At the mTASK level, MoPt2 (space group I4/mmm) shows an electronic DOS in a window of about ±0.2 eV centered on the Fermi energy of 0.658 states/eV per atom and an average band velocity magnitude at E_F of 2.575 10⁵ m/s. At the r2SCAN level, Ba2ScO3 (space group #71) ([001] axis strained uniaxially by +0.75%) shows an electronic DOS in a window of about ±0.2 eV centered on the Fermi energy of 0.121 states/eV per atom, an E_strain of 0.414 meV/atom and a σ (uniaxial, tension positive) of 0.946 GPa. At the PBEsol level, BaPtP (space group #187) shows an electronic DOS in a window of about ±0.2 eV centered on the Fermi energy of 0.606 states/eV per atom, an average band velocity magnitude at E_F of 4.715 10⁵ m/s, an orientationally averaged unscreened plasma frequency of 4.553 eV, a Drude plasma frequency for light polarized in the basal plane of 5.505 eV, a c-axis Drude plasma frequency of 1.258 eV and a direction-averaged ρλ of 16.36 10⁻¹⁶ Ω m². According to r2SCAN, TaCo2P2 (space group P-3m1) has an electronic DOS in a window of about ±0.2 eV centered on the Fermi energy of 0.506 states/eV per atom. According to HSE06, MoNi2Zn (space group #123) has an electronic DOS in a window of about ±0.2 eV centered on the Fermi energy of 0.532 states/eV per atom, an average band velocity magnitude at E_F of 4.634 10⁵ m/s, a G_VRH of 101.2 GPa, an E_Hill of 260.0 GPa, an elastic stiffness constant C11 of 383.8 GPa and an elastic stiffness constant C12 of 89.71 GPa. At the PBEsol level, BaO2 (space group #225) (remark: doubtful: a missing or small moment may come from starting with too little spin, or none) shows an electronic DOS in a window of about ±0.2 eV centered on the Fermi energy of 2.824 states/eV per atom, an average band velocity magnitude at E_F of 1.251 10⁵ m/s and an energy difference ΔE with respect to the I4/mmm phase of 884.9 meV/atom. According to PBEsol+SOC, ZnCo3Ge2 (space group #191) has an electronic DOS in a window of about ±0.2 eV centered on the Fermi energy of 0.906 states/eV per atom, a maximum atom-resolved spin moment of 0.369 Bohr magnetons and a maximum absolute site-resolved orbital moment m_orb of 0.031 Bohr magnetons. At the vdW-DF-cx level, Mo2Ag2Cu (space group #107) ([001] axis strained uniaxially by +2.4%) shows an electronic DOS in a window of about ±0.2 eV centered on the Fermi energy of 0.702 states/eV per atom, an E_strain of 3.879 meV/atom and a σ (uniaxial, tension positive) of 3.143 GPa. At the r2SCAN level, VSnS2Se2 (space group P-3m1) shows an electronic DOS in a window of about ±0.2 eV centered on the Fermi energy of 0.279 states/eV per atom, a spin polarisation of the electronic states near the Fermi level of 84.94 % and a maximum atom-resolved spin moment of 1.376 Bohr magnetons. At the r2SCAN level, V2WIn (space group #123) (at the lattice parameters of Ti2WIn) shows an electronic DOS in a window of about ±0.2 eV centered on the Fermi energy of 0.549 states/eV per atom, an average band velocity magnitude at E_F of 2.564 10⁵ m/s, a spin polarisation of the electronic states near the Fermi level of 9.94 % and a maximum atom-resolved spin moment of 0.777 Bohr magnetons. According to LDA, NbAlCo4 (space group #216) has an electronic DOS in a window of about ±0.2 eV centered on the Fermi energy of 1.218 states/eV per atom and a maximum atom-resolved spin moment of 0.000 Bohr magnetons. According to TASK, B5N3As2 (space group #44) has an electronic DOS in a window of about ±0.2 eV centered on the Fermi energy of 0.021 states/eV per atom. According to r2SCAN, Co4Ni (space group #71) (-1.2% (100) biaxial strain) has an electronic DOS in a window of about ±0.2 eV centered on the Fermi energy of 0.865 states/eV per atom, a spin polarisation of the electronic states near the Fermi level of -68.88 %, a maximum atom-resolved spin moment of 1.957 Bohr magnetons, an E_strain of 4.386 meV/atom and a direction-averaged in-plane stress σ_ip (positive for tension) of -5.428 GPa. At the HISS level, LaRh2Si2N (space group #139) (+1.5% (100) biaxial strain) shows an electronic DOS in a window of about ±0.2 eV centered on the Fermi energy of 0.249 states/eV per atom, an E_strain of 6.732 meV/atom and a direction-averaged in-plane stress σ_ip (positive for tension) of 4.560 GPa. At the HISS level, Ba2Sc2P2N (space group #139) shows an electronic DOS in a window of about ±0.2 eV centered on the Fermi energy of 0.389 states/eV per atom. At the HSE06 level, Y2La2O (space group #123) shows an electronic DOS in a window of about ±0.2 eV centered on the Fermi energy of 1.030 states/eV per atom. At the PBEsol level, WC-type HfS shows an electronic DOS in a window of about ±0.2 eV centered on the Fermi energy of 0.068 states/eV per atom. At the HSE06 level, CrAu8 (space group #139) shows an electronic DOS in a window of about ±0.2 eV centered on the Fermi energy of 0.242 states/eV per atom, a spin polarisation of the electronic states near the Fermi level of -10.03 % and a maximum atom-resolved spin moment of 4.134 Bohr magnetons. At the LDA level, NiAs-type SnCu (space group #194) ([0001]–[11-20] shear strain: +4.5%) shows an electronic DOS in a window of about ±0.2 eV centered on the Fermi energy of 0.325 states/eV per atom, an average band velocity magnitude at E_F of 11.48 10⁵ m/s, an E_strain of 6.545 meV/atom and a shear stress of 2.650 GPa. At the HISS level, LiFe2Si (space group #225) shows an electronic DOS in a window of about ±0.2 eV centered on the Fermi energy of 0.349 states/eV per atom, a spin polarisation of the electronic states near the Fermi level of -55.89 % and a maximum atom-resolved spin moment of 3.302 Bohr magnetons. According to HISS, TaW5 (space group #65) ([001] axis strained uniaxially by -3.6%) has an electronic DOS in a window of about ±0.2 eV centered on the Fermi energy of 0.219 states/eV per atom, an E_strain of 27.36 meV/atom and a σ (uniaxial, tension positive) of -15.04 GPa. According to HSE06, SrCu2Al3 (space group P6/mmm) has an electronic DOS in a window of about ±0.2 eV centered on the Fermi energy of 0.254 states/eV per atom, a G_VRH of 56.77 GPa, an E_Hill of 136.3 GPa, an elastic stiffness constant C11 of 141.7 GPa, an elastic stiffness constant C12 of 28.06 GPa and an elastic stiffness constant C13 of 50.08 GPa. According to PBEsol, ZrPdAg (space group #107) has an electronic DOS in a window of about ±0.2 eV centered on the Fermi energy of 0.475 states/eV per atom, an average band velocity magnitude at E_F of 4.466 10⁵ m/s, a G_VRH of 50.27 GPa, an E_Hill of 135.7 GPa, an elastic stiffness constant C11 of 182.0 GPa and an elastic stiffness constant C12 of 155.3 GPa. According to LDA, Ni2GaAl (space group #225) has an electronic DOS in a window of about ±0.2 eV centered on the Fermi energy of 0.422 states/eV per atom and an average band velocity magnitude at E_F of 7.226 10⁵ m/s. According to PBEsol, ZrCo3B (space group #221) has an electronic DOS in a window of about ±0.2 eV centered on the Fermi energy of 0.235 states/eV per atom, a G_VRH of 107.3 GPa, an E_Hill of 278.6 GPa, an elastic stiffness constant C11 of 449.3 GPa, an elastic stiffness constant C12 of 121.1 GPa and an elastic stiffness constant C44 of 80.20 GPa. According to r2SCAN, AuIn2Ag2Sb (space group #166) has an electronic DOS in a window of about ±0.2 eV centered on the Fermi energy of 0.353 states/eV per atom, an orientationally averaged unscreened plasma frequency of 6.054 eV, a Drude plasma frequency for light polarized in the basal plane of 6.050 eV, a c-axis Drude plasma frequency of 6.063 eV, a direction-averaged ρλ of 13.69 10⁻¹⁶ Ω m² and a basal-plane ρλ of 13.53 10⁻¹⁶ Ω m². According to PBEsol, AlSi (space group P21/m) has an electronic DOS in a window of about ±0.2 eV centered on the Fermi energy of 0.327 states/eV per atom, an average band velocity magnitude at E_F of 11.19 10⁵ m/s, an orientationally averaged unscreened plasma frequency of 8.951 eV and a direction-averaged ρλ of 8.201 10⁻¹⁶ Ω m². According to AM05, SrAg2GaSi (space group #107) has an electronic DOS in a window of about ±0.2 eV centered on the Fermi energy of 0.380 states/eV per atom. According to HSE06, HfPt2Au (space group #123) has an electronic DOS in a window of about ±0.2 eV centered on the Fermi energy of 0.625 states/eV per atom and an average band velocity magnitude at E_F of 3.408 10⁵ m/s. At the r2SCAN+rVV10 level, HfMoS3Te (space group P3m1) shows an electronic DOS in a window of about ±0.2 eV centered on the Fermi energy of 0.184 states/eV per atom. According to r2SCAN+SOC, TaWSi2C4 (space group #156) has an electronic DOS in a window of about ±0.2 eV centered on the Fermi energy of 0.297 states/eV per atom. At the SCAN level, Ni3Pd (space group #139) (at the lattice parameters of Pt3Pd) shows an electronic DOS in a window of about ±0.2 eV centered on the Fermi energy of 1.297 states/eV per atom, an average band velocity magnitude at E_F of 2.427 10⁵ m/s, a spin polarisation of the electronic states near the Fermi level of -77.95 % and a maximum atom-resolved spin moment of 1.036 Bohr magnetons.